Calculated properties

Formula & Case & Theory & Remark & Desorption energy of the gaseous product [eV] \\
\hline
α-cristobalite SiO2(101) with 4.9 single silanols per nm² & reaction O-Co(C5H5)* + H2 → O-CoH* + CpH (co-reactant's ligand exchange; following O-H* + CoCp2 → O-Co(C5H5)* + CpH; the grafted Co is bonded to one O and one OH of the surface), 1.63 nm² cell & RPBE//r²SCAN+rVV10 & not checked against measurements; the reference surface isn't in its lowest form & 0.80 \\